Relaxed structures from a DFT study of Pd on Mg's site in MgZnO2 (Pmc21)

They can include metastable forms and reference structures, such as a clean host or a free molecule. Learned potentials proposed many of the starting structures, and made any amorphous part.

A periodic cell (Mg15O32PdZn16, charge -2), relaxed in r2SCAN with forces of up to 0.21 eV/Å left:
64
Lattice="-6.5291 5.614 5.1527 -6.5291 5.614 -5.1527 -6.5291 -5.614 5.1527" pbc="T T T"
Mg -9.778 4.662 -2.586
Mg -6.525 4.686 -2.545
O -8.17 3.729 -1.996
O -4.881 3.728 -1.997
O -9.768 6.518 -1.97
Mg -9.7 0.881 -0.059
Mg -3.353 0.881 -0.059
Mg -6.526 0.919 -0.031
Zn -8.185 3.705 -0.013
Zn -4.868 3.707 -0.014
Zn -11.488 3.769 -0.003
Mg -9.783 6.569 -0.016
Zn -11.424 9.4 0.004
Pd -13.056 1.709 0.433
O -8.115 1.818 0.565
O -4.937 1.819 0.564
O -6.526 4.535 0.614
O -9.784 4.709 0.575
O -13.055 4.871 0.581
O -11.398 7.482 0.553
O -11.016 1.982 0.673
O -13.053 10.119 0.68
Zn -8.205 1.839 2.541
Zn -4.846 1.839 2.541
Mg -13.055 4.65 2.523
Mg -9.801 4.625 2.53
Zn -14.675 7.483 2.524
Zn -11.437 7.481 2.523
Mg -9.802 -0.952 2.566
Mg -6.526 -0.949 2.576
Zn -14.581 1.835 2.607
Zn -11.53 1.835 2.607
Mg -6.526 4.584 2.596
O -8.167 -1.836 3.147
O -4.884 -1.835 3.148
O -6.525 0.94 3.135
O -16.288 6.498 3.141
O -9.824 6.497 3.141
O -9.813 0.905 3.182
O -8.187 3.718 3.155
O -4.864 3.717 3.154
O -14.675 3.767 3.164
O -11.435 3.766 3.164
O -13.056 6.524 3.161
O -13.055 0.853 3.457
Zn -8.094 -1.846 5.149
Mg -9.799 0.956 5.136
Mg -6.526 1.068 5.095
Zn -14.667 3.713 5.139
Zn -11.443 3.712 5.139
Zn -8.154 3.788 5.158
Mg -13.056 0.898 5.491
O -9.797 -0.904 5.726
O -8.183 1.869 5.706
O -8.568 -3.631 5.827
O -14.746 1.888 5.752
O -11.365 1.887 5.752
O -16.289 4.67 5.753
O -13.055 4.686 5.76
O -9.82 4.669 5.753
Mg -9.78 -0.989 7.682
O -13.056 0.881 7.753
Zn -14.702 1.873 7.79
Zn -11.412 1.874 7.79

A periodic cell (Mg15O32PdZn16, charge -1, atomic moments summing to 0.9 μB), relaxed in r2SCAN with forces of up to 0.19 eV/Å left:
64
Lattice="-6.5291 5.614 5.1527 -6.5291 5.614 -5.1527 -6.5291 -5.614 5.1527" pbc="T T T"
Mg -6.525 4.684 -2.591
O -4.896 3.749 -1.99
O -8.155 3.752 -1.989
O -9.803 6.515 -1.957
Mg -9.677 0.885 -0.059
Mg -3.375 0.885 -0.059
Mg -6.526 0.927 -0.027
Zn -8.151 3.737 0.003
Zn -4.9 3.738 0.002
Zn -11.412 3.764 -0.022
Mg -9.791 6.578 0.003
Zn -11.436 9.387 -0.005
Pd -13.056 1.545 0.295
O -8.107 1.847 0.572
O -4.945 1.848 0.571
O -11.048 1.959 0.649
O -13.055 4.725 0.59
O -9.77 4.715 0.585
O -6.525 4.654 0.641
O -11.424 7.475 0.567
O -13.054 10.216 0.627
Mg -9.797 4.632 2.543
Zn -14.668 7.498 2.543
Zn -11.443 7.495 2.543
Mg -9.799 -0.955 2.567
Mg -6.526 -0.967 2.562
Mg -3.254 -0.956 2.568
Zn -14.679 1.835 2.593
Zn -11.433 1.837 2.593
Zn -8.168 1.856 2.556
Zn -4.886 1.854 2.554
Mg -13.056 4.65 2.557
Mg -6.526 4.649 2.634
O -8.167 -1.852 3.147
O -4.885 -1.853 3.148
O -16.28 6.508 3.138
O -9.83 6.507 3.139
O -9.779 0.902 3.195
O -6.527 0.907 3.16
O -14.678 3.744 3.157
O -11.432 3.744 3.158
O -8.177 3.732 3.154
O -4.874 3.73 3.153
O -13.056 6.521 3.161
O -13.055 0.907 3.283
Zn -8.168 -1.848 5.13
Mg -6.526 0.977 5.125
Zn -14.675 3.709 5.144
Zn -11.435 3.709 5.144
Zn -8.144 3.776 5.148
Mg -9.791 0.966 5.155
Mg -13.055 0.932 5.268
O -9.81 -0.898 5.737
O -8.157 1.863 5.719
O -16.294 4.664 5.75
O -13.055 4.681 5.744
O -9.816 4.665 5.75
O -8.535 -3.652 5.803
O -14.705 1.861 5.754
O -11.406 1.861 5.754
Mg -9.784 -0.981 7.695
Zn -14.696 1.856 7.774
Zn -11.415 1.856 7.773
O -13.055 0.925 8.158

A periodic cell (Mg15O32PdZn16, charge -1, atomic moments summing to 0.9 μB), relaxed in r2SCAN with forces of up to 0.17 eV/Å left:
64
Lattice="-6.5291 5.614 5.1527 -6.5291 5.614 -5.1527 -6.5291 -5.614 5.1527" pbc="T T T"
Mg -9.774 4.686 -2.579
Mg -6.523 4.651 -2.333
O -9.769 6.554 -1.988
O -8.205 3.742 -1.914
O -4.844 3.737 -1.914
Mg -9.806 0.96 -0.006
Mg -6.52 0.956 -0.015
Mg -3.237 0.95 -0.009
Zn -11.437 3.752 0.003
Mg -9.782 6.579 -0.025
Zn -11.421 9.371 0.001
Zn -8.207 3.72 0.057
Zn -4.845 3.721 0.056
O -8.147 1.835 0.594
O -4.892 1.836 0.598
O -11.321 1.947 0.617
O -13.056 4.736 0.594
O -9.792 4.734 0.617
O -6.525 4.673 0.551
O -11.405 7.465 0.568
O -13.044 9.946 0.938
Zn -14.626 1.866 2.533
Zn -11.475 1.87 2.541
Mg -6.537 4.679 2.525
Mg -9.808 -0.929 2.571
Mg -6.527 -0.935 2.57
Zn -8.176 1.857 2.576
Zn -4.883 1.867 2.58
Mg -16.312 4.674 2.581
Mg -13.057 4.679 2.558
Mg -9.804 4.67 2.575
Zn -14.676 7.517 2.55
Zn -11.434 7.512 2.55
O -8.164 3.748 3.134
O -4.902 3.763 3.147
O -8.17 -1.803 3.158
O -4.884 -1.801 3.161
O -9.81 0.931 3.176
O -6.526 0.937 3.177
O -14.679 3.769 3.154
O -11.436 3.774 3.163
O -16.298 6.546 3.174
O -9.814 6.543 3.173
O -13.056 6.551 3.167
O -13.053 0.939 3.287
Pd -6.571 -5.191 4.873
Mg -9.797 0.962 5.138
Mg -6.528 0.984 5.147
Zn -14.686 3.762 5.133
Zn -11.423 3.757 5.14
Zn -8.151 3.769 5.144
Zn -8.14 -1.865 5.151
Mg -13.055 0.995 5.265
O -8.227 -3.687 5.748
O -14.723 1.902 5.726
O -11.389 1.897 5.736
O -8.175 1.858 5.721
O -9.783 -0.89 5.774
O -16.317 4.7 5.751
O -13.055 4.706 5.752
O -9.792 4.695 5.756
Zn -14.763 1.941 7.724
Zn -11.36 1.939 7.737
O -13.063 1.034 7.98

A periodic cell (Mg39O80PdZn40, atomic moments summing to 1.9 μB), relaxed in r2SCAN:
160
Lattice="13.0582 0 0 6.5291 5.614 -10.3053 6.5291 11.228 5.1527" pbc="T T T"
Mg 6.53 4.666 -7.722
Mg 9.803 4.655 -7.727
Mg 13.059 4.655 -7.73
Mg 16.315 4.656 -7.726
Zn 8.21 7.486 -7.691
Zn 11.431 7.481 -7.736
Zn 14.684 7.48 -7.734
Zn 17.91 7.488 -7.69
Mg 9.798 10.275 -7.732
Mg 13.057 10.27 -7.728
Mg 16.315 10.275 -7.731
Mg 19.586 10.259 -7.724
O 6.53 6.553 -7.152
O 9.819 6.514 -7.095
O 13.057 6.523 -7.121
O 16.297 6.515 -7.096
O 11.424 9.362 -7.139
O 14.689 9.362 -7.139
O 17.948 9.376 -7.127
O 21.223 9.375 -7.128
O 13.054 12.144 -7.122
O 16.316 12.146 -7.12
O 19.583 12.135 -7.128
O 22.851 12.145 -7.12
Zn 11.427 3.749 -5.154
Zn 14.691 3.749 -5.154
Zn 4.896 3.753 -5.155
Zn 8.166 3.753 -5.155
Mg 6.528 6.578 -5.164
Mg 13.056 6.568 -5.153
Mg 19.587 12.17 -5.155
Zn 17.964 14.948 -5.152
Zn 21.21 14.948 -5.151
Zn 14.713 14.972 -5.161
Zn 24.463 14.975 -5.161
Mg 9.803 6.566 -5.132
Mg 16.311 6.565 -5.133
Zn 8.161 9.362 -5.141
Zn 11.423 9.357 -5.148
Zn 14.683 9.357 -5.148
Zn 17.945 9.362 -5.141
Mg 13.057 12.188 -5.149
Mg 16.32 12.177 -5.148
Mg 22.853 12.178 -5.147
O 6.53 4.707 -4.558
O 8.161 7.473 -4.569
O 11.431 7.477 -4.556
O 14.682 7.477 -4.557
O 17.953 7.473 -4.57
O 11.423 13.091 -4.562
O 14.694 13.089 -4.561
O 17.958 13.072 -4.559
O 21.216 13.072 -4.558
O 19.587 15.913 -4.552
O 9.796 4.693 -4.539
O 13.059 4.696 -4.546
O 16.322 4.693 -4.539
O 9.794 10.308 -4.54
O 13.054 10.314 -4.548
O 16.314 10.308 -4.54
O 19.584 10.304 -4.54
O 13.059 15.844 -4.538
O 16.342 15.91 -4.548
O 22.832 15.91 -4.547
Zn 4.91 1.877 -2.588
Zn 8.152 1.878 -2.587
Zn 11.399 1.88 -2.572
Zn 14.715 1.878 -2.573
Mg 6.528 4.663 -2.58
Mg 9.787 4.664 -2.57
Mg 13.057 4.653 -2.574
Mg 16.327 4.663 -2.57
Zn 8.153 7.49 -2.578
Zn 11.427 7.487 -2.571
Zn 14.678 7.486 -2.572
Zn 17.953 7.49 -2.579
Mg 9.796 10.272 -2.569
Mg 13.058 10.275 -2.577
Mg 16.319 10.272 -2.569
Mg 19.587 10.274 -2.57
Zn 11.433 13.102 -2.571
Zn 14.697 13.102 -2.571
Zn 17.964 13.089 -2.566
Zn 21.223 13.089 -2.565
O 4.9 3.754 -1.99
O 8.158 3.754 -1.99
O 11.419 3.759 -1.984
O 14.694 3.758 -1.984
O 6.525 6.535 -1.976
O 9.788 6.54 -1.978
O 13.054 6.524 -1.966
O 16.32 6.539 -1.979
O 8.161 9.37 -1.986
O 11.429 9.368 -1.985
O 14.686 9.367 -1.985
O 17.955 9.369 -1.986
O 9.802 12.145 -1.97
O 13.063 12.147 -1.975
O 16.325 12.145 -1.97
O 19.592 12.14 -1.957
O 11.426 14.989 -1.99
O 14.693 14.988 -1.99
O 17.959 14.973 -1.988
O 21.216 14.973 -1.988
Mg 3.349 0.919 -0.034
Mg 6.53 0.94 -0.013
Mg 9.71 0.919 -0.031
Zn 4.905 3.744 0.005
Zn 8.161 3.743 0.005
Zn 11.395 3.775 0
Zn 14.723 3.773 0
Mg 6.529 6.572 -0.001
Mg 9.785 6.589 -0.005
Mg 13.058 6.558 0.005
Mg 16.33 6.588 -0.005
Zn 8.158 9.366 0.006
Zn 11.434 9.356 0.003
Zn 14.692 9.356 0.004
Zn 17.965 9.364 0.006
Mg 9.799 12.186 0.001
Mg 13.061 12.184 -0.004
Mg 16.323 12.185 0.002
Mg 19.589 12.189 0.017
Pd 13.058 1.102 0.12
O 4.938 1.862 0.584
O 8.122 1.862 0.585
O 3.29 4.728 0.603
O 6.532 4.705 0.606
O 9.772 4.73 0.604
O 13.059 4.676 0.605
O 8.155 7.486 0.588
O 11.428 7.472 0.586
O 14.688 7.472 0.587
O 17.96 7.485 0.589
O 9.799 10.31 0.595
O 13.062 10.312 0.602
O 16.324 10.309 0.595
O 19.59 10.316 0.621
O 11.433 13.096 0.578
O 14.689 13.096 0.578
O 17.951 13.095 0.588
O 21.228 13.094 0.587
O 1.897 1.948 0.652
O 11.162 1.949 0.654
Zn 4.895 7.48 2.578
Zn 8.153 7.48 2.577
Zn 11.42 7.471 2.576
Zn 14.687 7.471 2.577
Mg 6.529 10.272 2.601
Mg 9.798 10.261 2.562
Mg 13.058 10.262 2.573
Mg 16.317 10.261 2.564
O 19.586 12.171 3.111
O 8.167 9.366 3.16
O 11.427 9.356 3.162
O 14.688 9.356 3.163
O 17.949 9.366 3.161
O 9.812 12.134 3.155
O 13.059 12.135 3.168
O 16.305 12.134 3.157

A periodic cell (Mg39O80PdZn40, charge +2, atomic moments summing to 1.9 μB), relaxed in r2SCAN with forces of up to 0.11 eV/Å left:
160
Lattice="13.0582 0 0 6.5291 5.614 -10.3053 6.5291 11.228 5.1527" pbc="T T T"
O 19.585 6.525 -7.937
Mg 6.529 4.548 -7.771
Mg 13.058 10.282 -7.764
Mg 9.803 4.645 -7.716
Mg 16.314 4.643 -7.716
Mg 13.058 4.651 -7.702
Zn 8.251 7.529 -7.692
Zn 11.442 7.492 -7.72
Zn 14.672 7.487 -7.715
Zn 17.858 7.533 -7.697
Mg 9.799 10.285 -7.717
Mg 16.313 10.288 -7.716
Mg 19.585 10.288 -7.715
O 11.43 9.373 -7.151
O 14.685 9.371 -7.15
O 9.794 6.524 -7.122
O 13.055 6.529 -7.12
O 16.321 6.522 -7.121
O 17.955 9.37 -7.137
O 21.215 9.37 -7.137
O 13.058 12.146 -7.14
O 19.583 12.149 -7.118
O 16.308 12.159 -7.138
O 22.859 12.157 -7.139
Zn 4.883 3.736 -5.153
Zn 8.174 3.738 -5.155
Mg 13.056 6.573 -5.151
Zn 11.428 9.361 -5.15
Mg 13.06 12.171 -5.166
Mg 16.328 12.175 -5.162
Mg 22.846 12.175 -5.164
Zn 14.804 14.886 -5.218
Zn 24.374 14.885 -5.217
Zn 11.429 3.734 -5.126
Zn 14.683 3.735 -5.127
Mg 9.808 6.564 -5.146
Mg 16.304 6.561 -5.145
Zn 8.163 9.382 -5.137
Zn 14.681 9.36 -5.149
Zn 17.946 9.375 -5.139
Mg 19.587 12.192 -5.148
Zn 17.974 14.965 -5.136
Zn 21.202 14.966 -5.141
O 13.057 4.702 -4.553
O 8.195 7.499 -4.557
O 11.427 7.479 -4.565
O 14.686 7.477 -4.564
O 17.915 7.495 -4.553
O 13.056 10.31 -4.552
O 19.583 10.313 -4.551
O 11.426 13.068 -4.556
O 14.693 13.07 -4.554
O 17.95 13.087 -4.558
O 21.225 13.087 -4.559
O 13.058 15.747 -4.649
O 6.528 4.656 -4.526
O 9.792 4.696 -4.549
O 16.322 4.693 -4.547
Mg 6.527 6.574 -4.458
O 9.795 10.314 -4.547
O 16.317 10.313 -4.547
O 16.315 15.922 -4.539
O 19.589 15.928 -4.525
O 22.861 15.92 -4.54
Zn 4.901 1.845 -2.584
Zn 8.163 1.845 -2.585
Mg 9.794 4.656 -2.584
Mg 13.057 4.678 -2.594
Mg 16.321 4.654 -2.582
Zn 11.442 7.496 -2.579
Zn 14.672 7.493 -2.577
Mg 9.801 10.299 -2.568
Mg 13.059 10.274 -2.582
Mg 16.316 10.297 -2.569
Mg 19.585 10.297 -2.581
Zn 11.424 13.077 -2.56
Zn 14.703 13.079 -2.559
Zn 17.962 13.101 -2.569
Zn 21.225 13.102 -2.57
Zn 11.418 1.874 -2.523
Zn 14.701 1.877 -2.524
Mg 6.53 4.545 -2.533
Zn 8.269 7.556 -2.527
Zn 17.843 7.551 -2.523
O 6.529 6.528 -2.187
O 4.87 3.725 -1.975
O 8.19 3.724 -1.974
O 11.435 3.762 -1.994
O 14.679 3.762 -1.993
O 9.815 6.522 -1.963
O 13.056 6.533 -1.961
O 16.297 6.518 -1.958
O 8.157 9.407 -1.971
O 11.423 9.372 -1.997
O 14.694 9.371 -1.997
O 17.958 9.403 -1.969
O 13.063 12.146 -1.973
O 9.79 12.161 -1.951
O 16.335 12.16 -1.951
O 19.592 12.155 -1.962
O 11.425 14.978 -1.991
O 14.692 14.98 -1.992
O 17.955 14.975 -1.962
O 21.22 14.975 -1.963
Mg 6.531 6.577 -0.12
Mg 3.328 0.919 -0.04
Mg 9.732 0.916 -0.041
Mg 6.531 0.953 0.011
Zn 4.893 3.744 0.01
Zn 8.173 3.741 0.012
Zn 11.422 3.852 -0.036
Zn 14.694 3.851 -0.034
Mg 9.799 6.589 0.009
Mg 13.057 6.601 0.008
Mg 16.316 6.586 0.013
Zn 8.146 9.399 0.031
Zn 11.433 9.369 -0.011
Zn 14.689 9.37 -0.011
Zn 17.971 9.393 0.032
Mg 9.784 12.193 0.021
Mg 13.061 12.181 -0.002
Mg 16.337 12.191 0.021
Mg 19.589 12.195 -0.001
Pd 13.059 0.919 0.313
O 1.731 1.948 0.537
O 11.327 1.947 0.534
O 6.532 4.722 0.545
O 8.139 7.484 0.522
O 17.979 7.479 0.525
O 4.9 1.864 0.597
O 8.163 1.862 0.6
O 3.265 4.705 0.614
O 9.795 4.709 0.615
O 13.058 4.708 0.614
O 11.424 7.489 0.596
O 14.692 7.489 0.595
O 9.799 10.315 0.591
O 13.06 10.313 0.604
O 16.321 10.314 0.591
O 11.428 13.089 0.587
O 14.694 13.09 0.587
O 19.587 10.352 0.679
O 17.976 13.083 0.655
O 21.202 13.083 0.654
Zn 4.91 7.461 2.522
Zn 8.143 7.466 2.518
Mg 9.811 10.256 2.549
Mg 16.306 10.253 2.549
Zn 11.424 7.494 2.584
Zn 14.681 7.492 2.583
Mg 13.058 10.268 2.576
Mg 6.528 10.268 2.652
O 17.938 9.347 3.134
O 8.178 9.35 3.134
O 11.429 9.371 3.183
O 14.686 9.369 3.181
O 9.79 12.123 3.163
O 13.06 12.142 3.19
O 16.329 12.12 3.163
O 19.588 12.15 3.43

A periodic cell (Mg39O80PdZn40, charge -2), relaxed in r2SCAN:
160
Lattice="13.0582 0 0 6.5291 5.614 -10.3053 6.5291 11.228 5.1527" pbc="T T T"
Pd 18.971 6.184 -9.948
Zn 18.018 7.424 -7.766
Zn 8.113 7.462 -7.756
Mg 6.53 4.689 -7.714
Mg 9.784 4.664 -7.719
Mg 13.059 4.667 -7.722
Mg 16.334 4.668 -7.739
Zn 11.406 7.472 -7.739
Zn 14.712 7.468 -7.746
Mg 16.35 10.234 -7.733
Mg 9.77 10.25 -7.723
Mg 13.061 10.257 -7.726
Mg 19.584 10.254 -7.724
O 9.796 6.53 -7.106
O 13.058 6.544 -7.132
O 16.327 6.532 -7.106
O 17.973 9.343 -7.102
O 11.421 9.364 -7.141
O 14.698 9.358 -7.141
O 21.204 9.369 -7.096
O 13.059 12.131 -7.129
O 16.345 12.115 -7.114
O 19.578 12.129 -7.099
O 22.828 12.125 -7.112
O 6.566 6.531 -6.971
Zn 14.703 3.768 -5.158
Mg 9.781 6.59 -5.15
Mg 13.057 6.585 -5.168
Zn 11.416 9.372 -5.151
Mg 13.05 12.224 -5.152
Zn 14.817 14.889 -5.206
Zn 24.441 15.05 -5.15
Zn 4.897 3.756 -5.123
Zn 8.156 3.751 -5.123
Zn 11.411 3.76 -5.149
Mg 16.332 6.585 -5.147
Zn 17.98 9.334 -5.126
Zn 8.139 9.361 -5.124
Zn 14.689 9.368 -5.15
Mg 16.365 12.133 -5.14
Mg 19.576 12.145 -5.125
Mg 22.825 12.186 -5.135
Zn 17.958 14.934 -5.136
Zn 21.145 14.906 -5.144
Mg 6.538 6.563 -5.041
O 13.058 4.721 -4.566
O 11.426 7.487 -4.568
O 14.688 7.483 -4.562
O 13.053 10.329 -4.565
O 14.743 13.005 -4.571
O 11.392 13.092 -4.586
O 6.528 4.683 -4.474
O 9.779 4.729 -4.538
O 16.332 4.726 -4.524
O 8.172 7.491 -4.503
O 17.952 7.468 -4.504
O 9.787 10.31 -4.54
O 16.335 10.275 -4.53
O 19.579 10.305 -4.455
O 21.182 13.042 -4.509
O 17.968 13.061 -4.515
O 13.188 15.504 -4.469
O 16.36 15.908 -4.54
O 19.555 15.909 -4.54
O 22.712 15.863 -4.54
Zn 4.896 1.873 -2.558
Zn 8.152 1.873 -2.561
Mg 9.782 4.675 -2.576
Mg 13.064 4.669 -2.602
Mg 16.322 4.671 -2.559
Zn 11.423 7.494 -2.584
Zn 14.688 7.493 -2.578
Mg 9.798 10.288 -2.574
Mg 13.056 10.299 -2.594
Mg 16.316 10.276 -2.563
Zn 11.425 13.135 -2.61
Zn 14.693 13.127 -2.595
Zn 11.407 1.868 -2.509
Zn 14.719 1.897 -2.541
Mg 6.526 4.648 -2.513
Zn 8.158 7.5 -2.527
Zn 17.95 7.491 -2.525
Mg 19.584 10.303 -2.465
Zn 17.985 13.082 -2.495
Zn 21.184 13.089 -2.496
O 4.883 3.753 -1.958
O 8.17 3.755 -1.962
O 11.425 3.794 -2.022
O 14.688 3.787 -1.985
O 9.801 6.547 -1.961
O 13.053 6.545 -1.98
O 16.309 6.543 -1.952
O 8.182 9.38 -1.965
O 11.434 9.379 -1.998
O 14.674 9.377 -1.99
O 17.935 9.371 -1.96
O 16.31 12.142 -1.966
O 9.809 12.154 -1.982
O 13.053 12.164 -1.986
O 17.953 14.993 -1.99
O 21.221 14.997 -1.988
O 6.528 6.53 -1.939
O 11.421 14.987 -1.949
O 14.697 14.982 -1.946
O 19.585 12.155 -1.804
Mg 3.233 0.943 0.011
Mg 6.514 0.932 0.001
Mg 9.782 0.905 0.002
Zn 4.866 3.731 0.041
Zn 8.189 3.726 0.036
Zn 14.656 3.726 0.009
Zn 11.44 3.887 -0.049
Mg 6.527 6.56 0.034
Mg 9.795 6.606 0.004
Mg 13.063 6.608 -0.012
Mg 16.307 6.572 0.016
Zn 17.936 9.348 0.031
Zn 8.174 9.36 0.025
Zn 11.429 9.381 -0.012
Zn 14.689 9.38 -0.001
Mg 9.815 12.204 -0.016
Mg 13.055 12.201 -0.014
Mg 16.304 12.194 0.007
Mg 19.589 12.193 0.305
O 4.898 1.842 0.583
O 8.129 1.839 0.581
O 1.752 1.95 0.647
O 11.127 2.154 0.624
O 3.258 4.721 0.617
O 6.526 4.681 0.608
O 9.763 4.769 0.613
O 13.069 4.768 0.617
O 8.162 7.471 0.594
O 11.432 7.504 0.59
O 14.685 7.501 0.592
O 17.942 7.454 0.596
O 19.583 10.218 0.597
O 9.807 10.33 0.596
O 13.055 10.329 0.601
O 16.309 10.319 0.615
O 11.44 13.095 0.604
O 14.671 13.091 0.6
O 17.876 13.142 0.58
O 21.303 13.147 0.564
Zn 8.178 7.446 2.58
Zn 4.879 7.458 2.589
Zn 11.429 7.473 2.582
Zn 14.676 7.466 2.582
Mg 6.523 10.246 2.61
Mg 9.802 10.283 2.565
Mg 13.049 10.271 2.575
Mg 16.308 10.261 2.592
O 19.603 12.159 2.575
O 8.194 9.336 3.123
O 17.93 9.33 3.144
O 14.664 9.345 3.16
O 11.423 9.354 3.167
O 9.809 12.138 3.19
O 13.049 12.135 3.184
O 16.282 12.133 3.173

A periodic cell (Mg39O80PdZn40, charge -1, atomic moments summing to 0.9 μB), relaxed in r2SCAN:
160
Lattice="13.0582 0 0 6.5291 5.614 -10.3053 6.5291 11.228 5.1527" pbc="T T T"
Pd 19.184 6.295 -9.988
Mg 6.554 4.651 -7.691
Mg 9.795 4.657 -7.714
Mg 13.065 4.665 -7.725
Mg 16.346 4.673 -7.719
Zn 8.112 7.471 -7.715
Zn 11.404 7.476 -7.724
Zn 14.695 7.482 -7.728
Zn 17.991 7.482 -7.71
Mg 9.768 10.257 -7.71
Mg 13.053 10.259 -7.724
Mg 16.34 10.257 -7.716
Mg 19.584 10.286 -7.713
O 9.776 6.531 -7.113
O 13.049 6.54 -7.126
O 16.325 6.543 -7.108
O 11.414 9.364 -7.137
O 14.693 9.368 -7.138
O 17.974 9.376 -7.086
O 21.197 9.365 -7.103
O 13.062 12.132 -7.123
O 16.348 12.132 -7.1
O 22.835 12.132 -7.104
O 19.59 12.153 -7.083
O 6.528 6.515 -7.014
Zn 11.421 3.768 -5.153
Zn 14.705 3.762 -5.165
Mg 13.058 6.582 -5.157
Zn 14.817 14.858 -5.192
Zn 4.894 3.74 -5.122
Zn 8.169 3.738 -5.113
Mg 6.527 6.553 -5.063
Mg 9.78 6.587 -5.146
Mg 16.329 6.58 -5.141
Zn 17.985 9.347 -5.106
Zn 8.137 9.363 -5.118
Zn 11.418 9.362 -5.146
Zn 14.693 9.361 -5.148
Mg 16.372 12.136 -5.126
Mg 13.065 12.178 -5.147
Mg 19.599 12.182 -5.11
Mg 22.834 12.172 -5.127
Zn 24.491 14.946 -5.15
Zn 17.977 14.955 -5.119
Zn 21.232 14.966 -5.12
O 13.067 4.717 -4.559
O 11.424 7.479 -4.564
O 14.69 7.48 -4.559
O 14.737 12.991 -4.551
O 11.414 13.051 -4.561
O 6.529 4.673 -4.499
O 9.783 4.725 -4.54
O 16.335 4.717 -4.53
O 8.159 7.484 -4.528
O 17.951 7.471 -4.518
O 9.788 10.3 -4.541
O 13.056 10.301 -4.548
O 16.333 10.275 -4.526
O 19.588 10.327 -4.467
O 17.974 13.078 -4.507
O 21.22 13.091 -4.51
O 13.178 15.537 -4.473
O 16.348 15.904 -4.534
O 19.6 15.927 -4.544
O 22.87 15.934 -4.543
Zn 4.883 1.863 -2.553
Zn 8.151 1.868 -2.558
Zn 14.704 1.889 -2.567
Mg 9.782 4.679 -2.576
Mg 13.063 4.665 -2.59
Mg 16.317 4.66 -2.561
Zn 11.425 7.491 -2.578
Zn 14.685 7.49 -2.575
Mg 9.793 10.276 -2.572
Mg 13.059 10.28 -2.578
Mg 16.322 10.267 -2.559
Zn 11.437 13.109 -2.575
Zn 14.702 13.102 -2.57
Zn 11.404 1.895 -2.543
Mg 6.521 4.643 -2.532
Zn 8.158 7.492 -2.544
Zn 17.941 7.477 -2.535
Mg 19.585 10.305 -2.477
Zn 17.984 13.084 -2.492
Zn 21.195 13.085 -2.496
O 4.883 3.747 -1.963
O 8.166 3.753 -1.97
O 11.419 3.797 -2.001
O 14.685 3.77 -1.972
O 6.526 6.525 -1.954
O 9.798 6.547 -1.959
O 13.055 6.541 -1.969
O 8.173 9.369 -1.975
O 11.429 9.373 -1.985
O 14.682 9.37 -1.977
O 17.945 9.358 -1.97
O 9.812 12.144 -1.98
O 13.064 12.145 -1.965
O 16.323 12.133 -1.962
O 11.433 14.983 -1.958
O 17.961 14.996 -1.991
O 21.235 15.001 -2.004
O 16.302 6.53 -1.949
O 14.715 14.967 -1.94
O 19.59 12.155 -1.82
Mg 3.18 0.937 0.019
Mg 6.481 0.956 0.011
Mg 9.753 0.981 0.002
Zn 4.856 3.731 0.03
Zn 8.166 3.748 0.024
Zn 14.634 3.698 0.016
Zn 11.419 3.89 -0.026
Mg 16.298 6.543 0.021
Mg 6.517 6.557 0.022
Mg 9.792 6.605 0.008
Mg 13.062 6.601 0
Zn 17.935 9.334 0.019
Zn 8.178 9.352 0.013
Zn 11.436 9.371 0.004
Zn 14.695 9.367 0.015
Mg 9.814 12.188 -0.012
Mg 13.058 12.187 0.008
Mg 16.306 12.185 0.007
Mg 19.579 12.186 0.274
O 4.84 1.844 0.596
O 1.579 1.858 0.632
O 8.104 1.863 0.595
O 3.225 4.678 0.626
O 6.505 4.68 0.609
O 9.75 4.763 0.625
O 13.062 4.753 0.627
O 17.93 7.441 0.6
O 8.152 7.465 0.593
O 11.43 7.494 0.602
O 14.69 7.489 0.608
O 19.583 10.213 0.576
O 9.81 10.315 0.607
O 13.063 10.315 0.62
O 16.318 10.311 0.625
O 11.437 13.084 0.61
O 14.677 13.083 0.61
O 17.877 13.146 0.571
O 21.293 13.136 0.554
O 11.175 2.13 0.654
Zn 8.18 7.448 2.579
Zn 4.888 7.457 2.588
Zn 11.434 7.487 2.595
Zn 14.689 7.489 2.598
Mg 6.537 10.236 2.574
Mg 9.804 10.28 2.579
Mg 13.065 10.274 2.595
Mg 16.335 10.28 2.599
O 19.585 12.148 2.612
O 8.191 9.336 3.14
O 17.952 9.337 3.166
O 11.433 9.368 3.187
O 14.698 9.369 3.189
O 9.788 12.141 3.201
O 13.047 12.143 3.195
O 16.302 12.15 3.193
